First-principles data

According to DFT (r2SCAN), Ge_Al at the Al core of the 90° Shockley partial dislocation in AlSb (space group F-43m, #216) (Burgers vector 1/6⟨112⟩, line along ⟨110⟩, glide plane (111), core structure: glide set, with the double-period reconstruction, one defect per 17.5 Å of line) (remark: this method missed its lab check in Si; includes the potential of a charged line, which depends on the cell) has a binding energy to the dislocation (positive if they attract, Fermi level 0.31 eV above the valence band) of 1.02 eV and a binding energy to the dislocation (positive if they attract, Fermi level 0.85 eV above the valence band) of 1.02 eV.

According to RPBE on PBEsol geometries, Fe on Au's site at the 1/2⟨110⟩ 60° dislocation in Au (space group Fm-3m) (Burgers vector 1/2⟨110⟩, line along ⟨110⟩, glide plane (111), one defect per 8.7 Å of line) (remark: the same calculation in r2SCAN missed its lab check in other metals) has a binding energy to the dislocation (positive if they attract) of 0.05 eV.

According to HSE06 on r²SCAN geometries, interstitial H atom at the As-type core of a perfect 60-degree dislocation in GaAs (space group F-43m, #216) (Burgers vector 1/2⟨110⟩, line along ⟨110⟩, glide plane (111), core structure: glide set, with a 5/7 ring and a single period, one defect per 16.0 Å of line) (remark: the same calculation in r2SCAN missed its lab check in Si; includes the potential of a charged line, which depends on the cell) has a binding energy to the dislocation (positive if they attract, charge +1) of 1.40 eV.

According to HSE06 on r²SCAN geometries, Li interstitial at the Ga-core 30° Shockley partial dislocation in GaP (space group F-43m, #216) (Burgers vector 1/6⟨112⟩, line along ⟨110⟩, glide plane (111), core structure: glide set, with its core atoms paired along the line, one defect per 15.4 Å of line) (remark: the same calculation in r2SCAN missed its lab check in Si; includes the potential of a charged line, which depends on the cell) has a binding energy to the dislocation (positive if they attract, charge +1) of 0.76 eV.

According to HSE06 on r²SCAN geometries, Cu interstitial at the Sb-core 90° Shockley partial dislocation in GaSb (space group F-43m, #216) (Burgers vector 1/6⟨112⟩, line along ⟨110⟩, glide plane (111), core structure: glide set, with the double-period reconstruction, one defect per 17.3 Å of line) (remark: the same calculation in r2SCAN missed its lab check in Si; the core shifts or is rebuilt, so it depends on the defects' spacing; includes the potential of a charged line, which depends on the cell; an electronic state is unsure) has a binding energy to the dislocation (positive if they attract, Fermi level at mid-gap, charge -3 at the core and +1 in the bulk) of 0.76 eV.

According to HSE06 on r²SCAN geometries, B_i at the 30° Si-core Shockley partial in the basal plane of SiC (space group P63mc, #186) (4H polytype, Burgers vector 1/3⟨1-100⟩, line along ⟨11-20⟩, glide plane (0001), core structure: glide set, with its core atoms paired along the line, one defect per 12.3 Å of line) (remark: the same calculation in r2SCAN missed its lab check in Si) has a binding energy to the dislocation (positive if they attract, Fermi level 0.72 eV above the valence band) of 1.27 eV and a binding energy to the dislocation (positive if they attract, Fermi level 2.96 eV above the valence band) of 2.71 eV.

According to DFT (r2SCAN), Sc on Ga's site at the threading mixed (a+c) dislocation in GaN (space group P63mc) (Burgers vector 1/3⟨11-23⟩, line along [0001], glide plane (1-100), lowest core structure found, one defect per 10.4 Å of line) (remark: this method missed its lab check in Si; may not be converged with the cell's size) has a binding energy to the dislocation (positive if they attract, charge 0) of 1.33 eV.

At the DFT (r2SCAN) level, substitutional Ni on the In site at a perfect screw dislocation in InP (space group F-43m, #216) (Burgers vector 1/2⟨110⟩, line along ⟨110⟩, core structure: glide set, reconstructed with a double period, one defect per 16.7 Å of line) (remark: this method missed its lab check in Si) shows a binding energy to the dislocation (positive if they attract, Fermi level at mid-gap, charge 0 at the core and -1 in the bulk) of 0.58 eV, a binding energy to the dislocation (positive if they attract, charge 0) of 0.69 eV and a binding energy to the dislocation (positive if they attract, charge -1) of 0.19 eV.

At the dielectric-dependent r²SCAN hybrid on r²SCAN geometries level, Be interstitial at the 90° Shockley partial dislocation in Si (space group Fd-3m, #227) (Burgers vector 1/6⟨112⟩, line along ⟨110⟩, glide plane (111), core structure: glide set, with the single-period reconstruction, one defect per 15.4 Å of line) (remark: the same calculation in r2SCAN missed its lab check; the clean core has a lower form, which was corrected for) shows a binding energy to the dislocation (positive if they attract, Fermi level at mid-gap, charge 0 at the core and +1 in the bulk) of 1.06 eV.

At the HSE06 on r²SCAN geometries level, Cu_Zn substitutional defect at a 30° Shockley partial with S core in ZnS (space group F-43m, #216) (Burgers vector 1/6⟨112⟩, line along ⟨110⟩, glide plane (111), core structure: glide set, unreconstructed, one defect per 15.2 Å of line) (remark: the same calculation in r2SCAN missed its lab check in Si; only the best place tried, as it's hardly bound or is repelled; includes the potential of a charged line, which depends on the cell) shows a binding energy to the dislocation (positive if they attract, Fermi level at mid-gap, charge +1 at the core and -1 in the bulk) of -0.01 eV.

According to DFT (r2SCAN), Na_Cd at the Cd core of the 30° Shockley partial dislocation in CdTe (space group F-43m, #216) (Burgers vector 1/6⟨112⟩, line along ⟨110⟩, glide plane (111), core structure: glide set, unreconstructed, one defect per 18.5 Å of line) (remark: this method missed its lab check in Si; includes the potential of a charged line, which depends on the cell) has a binding energy to the dislocation (positive if they attract, Fermi level 0.36 eV above the valence band) of 0.69 eV and a binding energy to the dislocation (positive if they attract, Fermi level 1.12 eV above the valence band) of 0.69 eV.

According to r²SCAN on PBEsol geometries, Ar_Ta at the 71° mixed 1/2⟨111⟩ dislocation in Ta (space group Im-3m, #229) (Burgers vector 1/2⟨111⟩, line along ⟨111⟩, glide plane (110), one defect per 8.5 Å of line) (remark: this method missed its lab check) has a binding energy to the dislocation (positive if they attract) of 1.06 eV.

At the DFT (PBEsol) level, Sb on Pt's site at the 1/2⟨110⟩ 60° dislocation in Pt (space group Fm-3m) (Burgers vector 1/2⟨110⟩, line along ⟨110⟩, glide plane (111), one defect per 8.3 Å of line) (remark: the same calculation in r2SCAN missed its lab check in other metals) shows a binding energy to the dislocation (positive if they attract) of 0.74 eV.

According to DFT (r2SCAN), C on an interstitial site at the Frank sessile partial dislocation of interstitial type in C (space group Fd-3m, #227) (Burgers vector 1/3⟨111⟩, line along ⟨110⟩, fault plane (111), core structure: 5/7 ring, with every atom fourfold, one defect per 10.1 Å of line) (remark: this method missed its lab check in Si) has a binding energy to the dislocation (positive if they attract, charge 0) of 7.92 eV, a binding energy to the dislocation (positive if they attract, charge +1) of 8.17 eV and a binding energy to the dislocation (positive if they attract, charge -1) of 8.69 eV.